Computed values

At the r2SCAN level, NaCuIn2Se4 (C2) shows a strong-absorption edge at α = 10 × 10⁴ cm⁻¹ of 1.854 eV, a reflectivity at 589 nm of 30.02 %, a real part of the complex refractive index at 589 nm of 3.094, an extinction coefficient at 589 nm of 0.962, a real part of the complex refractive index at 193 nm of 1.994 and an extinction coefficient at 193 nm of 1.807.